Computed values

| compound | space group | system | functional | strain along the (0001) plane normal [%] |
|---|---|---|---|---|
| HfPd2Te4Se2 | P3m1 | -1.6% biaxial strain in the (0001) plane | PBE+D3(BJ) | 1.580 |